Zn3BeS4 (P-4m2) / r²SCAN / volume 18.2 Å³/atom